| Compound | Case | Method | Remark | ¹⁷O C<sub>Q</sub> [MHz] |
|---|---|---|---|---|
| α-alumina | aluminum-site osmium, charge +1, spin 1, about C1 symmetry, nucleus: O with 3 Al at 1.85 to 2.00 Å and 1 Os at 1.99 Å, 1.99 Å from the atom with the most spin | r2SCAN on HSE06 geometries | not fully relaxed; the sign means little, as η is near 1 | 3.80 |